Within ωB97X-D3(BJ), gaseous Nb(OH)4⁻ (singlet, anion of: tetrahydroxoniobium) is found to have a center-to-ligand d_min(Nb–O) of 1.948 Å, a largest Nb–O separation between centre and ligand of 2.018 Å, a minimum bond angle θ(O–Nb–O) of 82 degrees and a widest O–Nb–O angle of 168 degrees.
N on P's site in zinc-blende InP (F-43m) (with the pure elements as reservoirs) was studied in rev-vdW-DF2 with HSE06 band edges (remark: not checked against measurements), where its formation energy ΔEf with the Fermi level at the center of the bandgap equals 1.04 eV and its defect charge state q (EF at midgap) equals 0.00 e.
cyclo[CCHCHCHCH] adsorbed on Si-terminated CoSi2(111) precovered with 2.0 Co(Cp) per nm² (1.49 nm² cell) was studied in optB88-vdW//rev-vdW-DF2 (remark: the same calculation in rev-vdW-DF2 missed its lab check on clean surfaces; the clean surface's cell may differ in width), where its adsorption energy relative to that on the clean surface (positive = destabilized) equals 0.01 eV.
Within ωB97M-V//ωB97X-D3(BJ), the gas-phase dissociation ZnBrI → ZnI + Br (remark: not checked against measurements) is found to have a bond dissociation energy (BDE) at 0 K of 3.73 eV.
S-doped stepped Ir(211) (one dopant atom on the Ir site 4.6 Å below the surface) was studied in BEEF-vdW on rescaled rev-vdW-DF2 geometries (remark: the same calculation in rev-vdW-DF2 missed its lab check on pure metals), where its S_Ir defect formation energy with chemical potentials from gas-phase H2S minus H2 for S and the elemental solid for Ir equals 2.57 eV.
La2Ir7 (R-3m) (r2SCAN structure) was studied in r2SCAN + spin-orbit coupling + Boltzmann transport with a constant mean free path (remark: not checked against measurements), where its transverse Lorentz-force magnetoresistance Δρ/ρ (mean over three axes, B × MFP = 100 T nm) equals 3.3 %, its transverse Lorentz-force magnetoresistance Δρ/ρ (mean over three axes, B × MFP = 1000 T nm) equals 92 %, its longitudinal orbital magnetoresistance Δρ/ρ at Bℓ = 100 T nm, averaged over three axes equals 1.5 % and its longitudinal orbital magnetoresistance Δρ/ρ at Bℓ = 1000 T nm, averaged over three axes equals 27 %.
a 5-atom Pd cluster on W(110) (lowest heaped or upright form) was studied in r2SCAN+rVV10, where its shortest intracluster Pd–Pd distance equals 2.60 Å, its nearest-neighbour distance to surface W equals 2.50 Å, its net Bader charge of the cluster equals -1.97 e, its ms of the cluster (Hirshfeld, net) equals 0.0 μ_B and its E_adh (vs. isolated cluster at its as-adsorbed geometry, positive if bound) equals 14.54 eV.
Within HSE06-D3(BJ)//r2SCAN+rVV10, the reaction [C4H10O3P]H* + Hf(MeCp)2Me(OMe) → [C4H10O3P]Hf(MeCp)2(OMe)* + CH4 (Hf(MeCp)2Me(OMe) = methoxo(methyl)bis(methylcyclopentadienyl)hafnium) at a full inhibitor layer of butylphosphonic acid (bound by BuPO3H2 + OH* → PC4H10O3* + H2O; 3.3 per nm²) on non-crystalline HfO2 with 6.7 surface OH groups per square nanometer (1.19 nm² cell) (remark: not checked against measurements; one patch of a glass that a learned potential made) is found to have an ETS relative to the separated reactants of 0.09 eV and an activation energy from the adsorbed state of 1.01 eV.
monolayer Ga2S3 in the α-In2Se3 structure (at +4% biaxial strain, uniform polarization reversal at fixed lattice) was studied in PBEsol (remark: not checked against measurements), where its switching barrier equals 62.30 meV per 5-atom cell.
Within r2SCAN, an In atom (bonded to 6 O; 3.55 Å from the defect) at interstitial H (charge -1; as H on metal; nearest metals In at 1.7 Å, In at 2.1 Å, In at 3.1 Å, In at 3.5 Å and Ga at 4.0 Å) in amorphous phase of In-Ga-Zn-O with 3:1:1 cation stoichiometry (remark: not checked against measurements; a learned potential made the glass; usually not the lowest form at this charge; includes a lasting rearrangement of the glass; without the cell's charged background, about 0.2 eV higher per unit of positive charge; with the core hole its sign may differ) is found to have an initial-state chemical shift of the In 1s binding energy from its mean in the defect-free film of 0.13 eV and an In 1s binding energy shift in the initial-state approximation, relative to the same atom without the defect of 0.05 eV.
An O atom (bonded to 1 Ga and 2 Zn at 1.81 to 1.95 Å) in amorphous phase of In-Ga-Zn-O with 1:1:4 cation stoichiometry (defect-free, quenched sample 4) was studied in r2SCAN with semicore states (remark: such values missed their lab check; a learned potential made the glass), where its ¹⁷O quadrupole coupling C_Q (eQV_zz/h) equals 5.21 MHz.
Within r2SCAN-D4/SMD//B3LYP-D4 with no outer waters, the aqueous conversion of [Fe(NH3)6]²⁺ (octahedral, quintet) to [Fe(NH3)6]²⁺ (octahedral, singlet) (remark: not checked against measurements) is found to have a standard ΔG at 25 °C of 35.7 kJ/mol.
the gas-phase dissociative ionization e⁻ + Sc(SiMe3)Cl2 → Sc(SiMe3)Cl⁺ (rearranged) + Cl + 2 e⁻ was studied in PBE0-D3(BJ)//ωB97X-D3(BJ) (remark: not checked against measurements), where its thermodynamic threshold energy at 0 K equals 11.01 eV.
substitutional F on the O site in amorphous Ga-Zn-O (Ga:Zn = 2:1) (at an O site originally bonded to Ga at 1.81 Å, Ga at 1.88 Å, Zn at 1.99 Å) was studied in HISS (remark: a learned potential made the glass; not checked against measurements; one site in one model), where its E_CBM - E(+/-) equals 0.29 eV.
W(i) in rutile germanium(IV) oxide (P4_2/mnm) was studied in HSE06 (remark: the guest may have taken a host atom's site; this charge state isn't settled), where its nearest-neighbour W–O distance, charge state +6 equals 1.78 Å and its nearest-neighbour W–O distance, charge state +5 equals 1.84 Å.
Within r2SCAN, an O atom (bonded to 1 Ga and 2 Zn; 3.65 Å from the defect) at interstitial H (charge +1; as a hydroxyl; nearest metals In at 2.6 Å, Zn at 2.7 Å, In at 2.8 Å, Ga at 3.0 Å and In at 3.1 Å) in reduced-density amorphous InGaZnO4 (ρ = 5.53 g cm⁻³) (remark: such values missed their lab check; a learned potential made the glass) is found to have a ¹⁷O quadrupole coupling C_Q (eQV_zz/h) of 4.93 MHz and a η (EFG) of 0.42.
Within ωB97M-V//r2SCAN+rVV10, NH3 adsorbed on amorphous Al2O3 with 7.2 OH per nm² (coverage 0.90 per nm², intact) (remark: not checked against measurements; one small patch, and a learned potential made the glass; the surface is metastable, as it has a lower form) is found to have an adsorbate binding energy Eb (more negative = stronger binding) of -1.22 eV.
Within BEEF-vdW on rescaled rev-vdW-DF2 geometries, Ge in place of one Ta atom in the top plane of the Ta(110) surface (remark: the same calculation in rev-vdW-DF2 missed its lab check on pure metals) is found to have a formation energy of substitutional Ge on the Ta site (referenced to the elemental solids) of -1.20 eV and an energy of segregation from the corresponding site 4.6 Å deep to this site (negative if favorable) of -0.95 eV.
Within r2SCAN, Si on Al's site in wurtzite AlN (P63mc) (in its lowest form at each charge) (remark: not checked against measurements) is found to have a lowest principal value of the defect elastic dipole, q = -1, Fermi energy at the valence-band maximum (expansion positive) of 1.0 eV, a median eigenvalue of Pij for q = -1 and EF = Ev (positive = lattice expansion) of 3.7 eV and a largest principal value of the elastic dipole tensor in charge state -1 with the Fermi level at the VBM (positive for lattice expansion) of 8.8 eV.
the aqueous cleavage of the Ge-O bond of Ge(OH)3-OGeH3 (a cluster model of GeO2) by H2O2 (keeping its O-O bond) (3 further explicit waters, etchant at 1 mol/L, associative path) was studied in LC-ωPBE-D3(BJ)/SMD//B3LYP-D4 (remark: this method missed its lab check), where its ΔGRC relative to isolated reactants (T = 25 °C) equals 21.6 kJ/mol, its relative free energy ΔG of the adduct IM1 at 25 °C (separated reactants taken as zero) equals 52.1 kJ/mol, its ΔG‡(TS2, H transfer) measured from the separated reactants at 25 °C equals 58.9 kJ/mol, its relative free energy at 25 °C of the adduct formed as the second intermediate, with the sum of the isolated reactants set to zero equals 58.1 kJ/mol, its relative free energy ΔG of the adduct INT3 at 25 °C with the separated reactants as reference equals 45.1 kJ/mol and its G_rel of the 4th TS (Ge–O bond-breaking step, 25 °C, separated reactants as reference) equals 54.6 kJ/mol.
the Σ11 (441)/(-2-25)[1-10] asymmetric tilt grain boundary in rock-salt MgO was studied in r2SCAN (remark: from thin grains and few k-points, so it can be tenths of an eV off; the two grains' band edges are offset, which narrows the gap), where its highest occupied level relative to the bulk VBM equals 0.41 eV and its lowest empty level relative to the bulk CBM equals -1.47 eV.
SnS-type monolayer SnS (at +4% biaxial strain, relaxed from a polar start) was studied in PBEsol with spin-orbit coupling (remark: not checked against measurements), where its valence band maximum relative to the vacuum above (at 0.79 of the way from Γ to X) equals -4.873 eV and its conduction band minimum relative to the vacuum above (at 0.80 of the way from Γ to X) equals -3.503 eV.
One HF molecule in a-C:H with 36 at.% H (modeled as C96H54) (at one cell's bottleneck, in a ring of 24 C atoms, centred 1.69 Å from the nearest atom of the undisturbed glass, closest contact H to C 1.76 Å) was studied in r2SCAN+rVV10 (remark: not checked against measurements; the glass is a bond-switching model), where its permeation barrier (highest point on the lowest-barrier path through the glass, relative to the free gas) equals 0.17 eV, its bottleneck energy of the easiest diffusion path through the glass, relative to the most stable site equals 0.77 eV and its ZPE correction to the activation energy of permeation equals 0.06 eV.
Within HSE06-D3//r2SCAN+rVV10, SF4 adsorbed on hydroxylated m-ZrO2(-111), 4.5 bridging OH nm⁻² (coverage 0.75 per nm², reacted: split into SF3 (on O and Zr) and F (on Zr), 1 S-F bond opened) (remark: not checked against measurements; other products may be lower) is found to have a reactive adsorption energy E_ads vs. gas-phase adsorbate (more negative = stronger binding) of -1.41 eV.